Calculated properties

Sn diffusion along the coincidence interface of Mo(001) with TiN(001) (matched at 8:9 surface cells, rotated by 45°, TiN strained by -0.7% and -0.7%) was studied in DFT-PBEsol (remark: the same calculation in r2SCAN missed its lab check; an idealized interface), where its total activation energy for diffusion along [010] equals 2.96 eV, its total activation energy for diffusion along [$\bar{1}$00] equals 2.96 eV, its activation energy in the easiest direction minus the bulk value equals -1.03 eV and its difference between grain-boundary and bulk activation energies plus segregation energy (lowest-barrier direction) equals -2.32 eV.

Within RPBE//rev-vdW-DF2, a C$_2$H$_5$ adlayer on Al-terminated tetragonal D0₂₃ ZrAl$_3$(110) (1.47 nm² cell) (remark: not checked against measurements; the surface itself rearranges; at best metastable in rev-vdW-DF2; may be far too high, as forms that rebuild the surface were set aside) is found to have an average formation energy per adsorbate at a coverage of 8.8 nm⁻², relative to gas-phase CH$_4$ and H$_2$ of 2.50 eV and an average formation energy per adsorbate at a coverage of 10.2 nm⁻², relative to gas-phase CH$_4$ and H$_2$ of 2.86 eV.

the aqueous cleavage of the Hf-O bond of Hf(OH)3-OTi(OH)3 (a cluster model of doped or mixed HfO2) by F⁻ (3 further explicit waters, etchant at 1 mol/L, a path on which the metal first binds the new group) was studied in ωB97M-V/C-PCM//B3LYP-D4 (remark: this method missed its lab check; includes the metal's uptake of water; the metal may hold too few waters; forms with a further bridge, which can be much lower, were left out), where its first transition-state free energy referenced to the reactants at infinite separation (hafnium–fluorine bond formation, 25 °C) equals -53.7 kJ mol⁻¹, its relative Gibbs energy ΔG of the intermediate (bond uncleaved, incoming non-water group bound to the metal, 25 °C, separated reactants as zero) equals -123.6 kJ mol⁻¹ and its Gibbs energy of the Hf–O cleavage transition state (TS2) at 25 °C measured from the reactants at infinite separation equals -57.6 kJ mol⁻¹.

The complex formed by a Ca substitutional on Al and an O vacancy defect in corundum (Al$_2$O$_3$) (in its lowest form at each charge) was studied in DD-r²SCAN (remark: not checked against measurements), where its donor level (+/0) above E$_v$ equals 5.03 eV, its pressure coefficient of ε(+1/0) − E$_V$ equals -4 meV/GPa and its pressure coefficient of the (+1/0) transition level relative to the conduction band, as depth below the CBM equals 54 meV/GPa.

Within DFT-PBEsol, Al1 Co1 (Pm$\bar{3}$m, #221) (in tension along [110], other stresses relaxed) (remark: past the first instability in r2SCAN) is found to have a true tensile stress at 27.5% strain of 37.9 GPa, a true tensile stress at 30% strain of 37.4 GPa and a true tensile stress at 32.5% strain of 36.6 GPa.

A Cr substitutional on Hf in C1 Hf1 (Fm$\bar{3}$m, #225) (rich limits set by the pure elements or spontaneous vacancies, ignoring other compounds) was studied in optB86b-vdW on r²SCAN geometries (remark: not checked against measurements), where its solution energy of Cr under Hf-rich conditions, relative to bulk Cr equals 2.79 eV and its solution energy of Cr under C-rich conditions, relative to bulk Cr equals 1.37 eV.

The reaction Ga(NMe2)* + F* + HNMe2(g) → Ga(NMe2)2* + HF(g) at the added Ga atom (originally bonded to 6 F) on GaF3(01-12) with one added GaF3 unit (2.01 nm² cell) was studied in r²SCAN+rVV10 (remark: not checked against measurements; a state may be metastable), where its ligand-uptake reaction energy equals -0.27 eV.

The reaction AsHC(CH3)3* → AsH* + H* + CH2C(CH3)2(g) (β-hydride elimination; the group's β H atom goes to a surface P atom that is bonded to its site) at two bonded surface atoms (Ga-AsHC(CH3)3 and P-H) on otherwise clean GaP(110) surface (1.25 nm² cell) was studied in r²SCAN+rVV10 (remark: not checked against measurements), where its overall reaction energy, products separated equals 2.31 eV, its ΔE(ads. products), pre-desorption reaction energy equals 1.75 eV and its energy of desorption of the gaseous product equals 0.57 eV.

BP (F-43m) with Ge on 3.12% of the B sites (1.3×10²¹ cm⁻³) (periodic array of neutral dopants, at the undoped r2SCAN lattice, no spin-orbit coupling) was studied in DFT (r2SCAN) (remark: the same calculation in HSE06 missed its lab check), where its Drude effective mass of the dopant-free host with as many conduction electrons, modelled with rigid bands equals 0.414 m_e and its bare plasma energy for the same number of electrons in the rigid bands of the undoped host equals 2.11 eV.

The reaction Co* + Cl* + HCOOH(g) → Co(HCOO)* + HCl(g) at the added Co atom (originally bonded to 4 Cl) on CoCl2(10-14) with one added CoCl2 unit (1.49 nm² cell) was studied in HSE06-D3(BJ)//r²SCAN+rVV10 (remark: not checked against measurements), where its ligand-uptake reaction energy equals -0.08 eV.

Sn-O bond breaking by H2O in the water-solvated Sn(OH)$_3$-OSn(OH)$_3$ cluster model of SnO$_2$ (4 further explicit waters, in pure water, hydrolysis) was studied in ωB97M-V/C-PCM//B3LYP-D4 (remark: this method missed its lab check; the metal has fewer neighbors than in many solids, so may react far more easily than its film; the metal may hold too few waters; ωB97M-V's barriers on metals are below measured ones; forms with a further bridge, which can be much lower, were left out), where its lg(k/s⁻¹) per bond from Eyring theory in pure H2O at 25 °C equals 4.3.

the SnS-type SnGeSeTe monolayer with an upper Ge–Se sublayer and a lower Sn–Te sublayer (in a form with the polar displacement turned along the zigzag axis, on the polar form's lattice) was studied in DFT-PBEsol (remark: not checked against measurements; the gap closes away from the polar form, so it's sensitive to the k-mesh), where its energy difference ΔE relative to the polar phase equals 120.07 meV per 4-atom cell.

The reaction Ge-O + HCl → Ge-Cl + H-O of one molecule with one Ge-O bond in GeO$_2$ in non-crystalline form (at one 1.75 Å bond picked for a low transition state, with the attacked Ge bonded to 4 O, and the leaving O to 2 Ge at an angle of 119° to the bond) was studied in transition-state theory on r²SCAN+rVV10 (remark: not checked against measurements; a learned potential made the glass; other bonds change too; the highest of 3 saddles; rough, as the saddle's unstable mode wasn't resolved; a higher saddle may lie on the way; no tunnelling or back reaction), where its log10 of the pre-exponential factor in s⁻¹ at 900 °C, including the zero-point contribution equals 11.3.

Within r²SCAN on HSE06 geometries, the complex formed by a Ge substitutional on Al and a N vacancy defect in wurtzite AlN (charge +1, spin 1/2, about Cs symmetry, nucleus: N with 4 Al at 1.86 to 1.90 Å, 4.77 Å from the atom with the most spin, mean of 2 alike) is found to have a ¹⁴N nuclear quadrupole coupling constant of 0.15 MHz and a Voronoi atomic spin population ρ of 0.046 electrons.

Within HSE06 ΔSCF on r²SCAN+rVV10 geometries, a surface Ge atom (bonded to H and 2 Ge, and to Ga of the adsorbate; 0.2 Å above the adsorbate-free surface's top heavy atom) beside reacted GaMe3 (split into C2H6Ga (on Ge) and CH3 (on Ge)) on H-terminated Ge(100)-(2×1) (one H per dimer atom) (coverage 0.78 per nm²) (remark: its lab check passed, but had no case like this; a 3p hole stands in for the 3d one; other products may be lower) is found to have a Ge 3d5/2 BE (vs. E$_{vac}$ of the adsorbate-free surface, one-point calibration to experiment) of 33.68 eV and a Ge 3d5/2 binding energy shift relative to the substrate peak of -0.03 eV.

Within DD-RSH-CAM, a Re substitutional on Ti in cubic perovskite SrTiO$_3$ (remark: this charge state isn't settled) is found to have a shortest Re–O separation, defect charge 0 of 2.00 Å, a magnitude of the Re displacement from its lattice site for defect charge 0 of 0.00 Å, a shortest Re–O separation, defect charge -1 of 1.99 Å and a magnitude of the Re displacement from its lattice site for defect charge -1 of 0.00 Å.

Within ωB97M-V//r²SCAN+rVV10, the reaction Sn(SCH3)* + F* + CH3SH(g) → Sn(SCH3)2* + HF(g) at a top Sn atom (originally bonded to 6 F) on (001)-oriented SnF$_4$ surface (1.65 nm² cell) (remark: not checked against measurements; a state may be metastable) is found to have a ligand-uptake reaction energy of 0.33 eV.

CH$_3$CCH$_3$ adsorbed on tetragonal MoSi$_2$(110) with mixed Mo/Si termination was studied in rev-vdW-DF2, where its nearest surface Mo distance from adsorbate H equals 2.09 Å, its nearest surface Si distance from adsorbate C equals 1.98 Å, its length of the longest C-H bond within the adsorbed species equals 1.13 Å and its intramolecular C–C bond length of the adsorbed species equals 1.53 Å.

Within DFT (r2SCAN), interstitial Mo in amorphous ZrO$_2$ (charge +1, mean over cells' lowest sites) (remark: a learned potential made the glass; charge or spin leaves the guest in some cells) is found to have a Bader charge on the Mo atom of 1.35 e and a total magnetisation of 1.7 μB.

An O atom (bonded to 1 In, 1 Ga and 2 Zn; to 1 In, 1 Ga and 1 Zn without the defect; 2.92 Å from the defect) at an O vacancy holding two H (charge +2; as one H on metal and a hydroxyl; the missing O was bonded to 2 Ga and 1 Zn; nearest metals Ga at 1.6 Å, Zn at 2.7 Å, Ga at 2.8 Å, Ga at 2.8 Å and Ga at 3.1 Å) in amorphous In-Ga-Zn oxide (In:Ga:Zn = 1:2:1) was studied in HSE06 on r²SCAN geometries (remark: such values missed their lab check; a learned potential made the glass), where its ¹⁷O C_Q equals -2.93 MHz.

Within hybrid DFT (HSE06), P on Si's site next to a vacancy of Si in 4H-SiC (P63mc) (on the hexagonal site of Si and the quasi-cubic site of Si, net spin 2 μB at charge -1 and 1 μB at charge -2) is found to have a double acceptor level (-/2-) above E$_v$ of 2.31 eV and a double acceptor level (-/2-) below E$_c$ of 0.83 eV.

Within r²SCAN+rVV10, the reaction Si-C + H2S → Si-SH + H-C of one molecule with one Si-C bond in amorphous silicon oxycarbide with 9% C and no H (modelled as Si42C10O64) (at one 1.97 Å bond picked for a low product, with the attacked Si bonded to 3 O and 1 C, and the leaving C to 4 Si at angles of 100°, 110° and 111° to the bond) (remark: the glass is a bond-switching model; the highest of 2 saddles) is found to have a ΔZPE‡ relative to the separated gas molecule and glass host of 0.03 eV.

initially bare (110)-oriented rutile SnO$_2$ after a surface uptake of 3.1 × 10¹⁴ HBr/cm² (1.29 nm² cell) was studied in r²SCAN+rVV10 (remark: from a provisional projection; sensitive to the slab's thickness), where its mean H-O ICOHP for added H bonded to 1 O equals -8.97 eV and its mean ICOBI per H–O bond, added H with 1 O neighbors equals 0.74.

Within ωB97M-V//ωB97X-D3(BJ), the entrance-channel complex of the gas-phase RhCl3 + HBr → RhHBrCl3 oxidative addition (singlet spin state) (remark: not checked against measurements; a ground state's spin is unsure) is found to have a 298 K enthalpy referenced to the isolated reactants of -50.6 kJ mol⁻¹.

Within harmonic transition-state theory on rev-vdW-DF2, HfF$_2$* + H* → HfF* + HF* on HfN(100) (Hf/N termination) (remark: this method missed its lab check on barriers; freeing the products takes more than this barrier; the path's real top is probably higher; only an estimate, as no saddle converged; a reactant or product has no intact minimum) is found to have a log10 of the forward reaction rate per site in s⁻¹ at unit coverages and 200 °C of -20.1, a log10 of the forward reaction rate per site in s⁻¹ at unit coverages and 300 °C of -14.4 and a log10 of the forward reaction rate per site in s⁻¹ at unit coverages and 400 °C of -10.3.

the dissociation of adsorbed SiF$_2$CH$_3$ into adsorbed SiFCH$_3$ and F on Si/Ti-terminated C54 TiSi$_2$(131) (a < b < c setting) was studied in r²SCAN+rVV10//rev-vdW-DF2 (remark: the same calculation in rev-vdW-DF2 missed its lab check; a reactant or product has no intact minimum; further bonds break past the saddle), where its reaction barrier measured from the adsorbed reactant equals 0.06 eV.

Within RPBE on rescaled r²SCAN geometries, cleavage through a sheet of P on Si sites in the (111) plane of CoSi2 (Fm-3m) (fluorite-type structure, 2.05 P per nm² or 1 per 4 primitive cells of the plane, neutral cell, cut between atomic planes 1.53 Å apart, with Si outermost on both sides) (remark: not checked against measurements) is found to have a change in relaxed ideal work of fracture per P atom (energy at the new surface minus that in the bulk, negative if embrittling) of -0.81 eV, a relative change in relaxed work of separation with respect to the pure crystal of -9.9 % and a relaxed cleavage energy (sum over both faces) of 2.37 J m⁻².

A Ga atom (bonded to 5 O; 3.76 Å from the defect) at an O vacancy holding one H (charge -1; as H on metal; the missing O was bonded to 2 In and 1 Ga; nearest metals In at 1.8 Å, In at 1.8 Å, Ga at 2.1 Å, In at 3.1 Å and Ga at 3.2 Å) in a-In–Ga–Zn–O with cation ratio In:Ga:Zn = 4:2:3 was studied in DFT (r2SCAN) (remark: such values missed their lab check; a learned potential made the glass; it may ionize in a larger cell; metals trap two of the electrons, and in HSE06 such forms are almost never as stable as charge +1), where its ⁷¹Ga quadrupolar coupling constant C_Q equals -18.0 MHz and its asymmetry parameter of the nuclear quadrupole interaction equals 0.84.

Within harmonic transition-state theory on rev-vdW-DF2, the reaction Mo(CH2CHCH2)Cp(CO)2* → Mo(CH2CHCH2)(CO)2* + (Cp)* on Mo(321) precovered with 1.8 CH2CHCH2 per nm² (1.67 nm² cell) (remark: this method missed its lab check on clean surfaces' barriers; the layer rearranges into a higher form than its reference, and a lower one may exist; an adsorbate's ring lies on the surface, and has nearly left its metal; the search may have missed a lower arrangement of the layer; may be too fast, as any rise to the separated fragments isn't counted) is found to have a log10 k$_{fwd}$ (s⁻¹) at 200 °C of 6.6, a log10 k$_{fwd}$ (s⁻¹) at 300 °C of 7.8 and a log10 k$_{fwd}$ (s⁻¹) at 400 °C of 8.6.

H$_2$O adsorbed on Ir(111) precovered with hexafluoroacetylacetonate at 1.9 per nm² (1.61 nm² cell, hfac: hexafluoroacetylacetonate) was studied in optB88-vdW//rev-vdW-DF2 (remark: the same calculation in rev-vdW-DF2 missed its lab check on clean surfaces; the layer rearranges into a higher form than its reference, and a lower one may exist; the clean surface's cell may differ in width), where its change in E$_{ads}$ with respect to the pristine surface (positive = less strongly bound) equals -0.34 eV.

The etch reaction FeCl2(s) + 2 CH4(g) → Fe(CH3)2(g) + 2 HCl(g) of FeCl$_2$ (bulk) (C2/m) was studied in RPBE//r²SCAN+rVV10 (remark: only r2SCAN+rVV10 has a lab check's verdict), where its overall reaction energy per atom removed equals 4.75 eV.

Within optB88-vdW//rev-vdW-DF2, Co/Si-terminated CoSi(100) precovered with 1.9 (EtCp) per nm², with SiH$_2$I adsorbed (1.56 nm² cell) (remark: the same calculation in rev-vdW-DF2 missed its lab check on clean surfaces; the clean surface's cell may differ in width) is found to have a change in E$_{ads}$ with respect to the pristine surface (positive = less strongly bound) of -0.13 eV.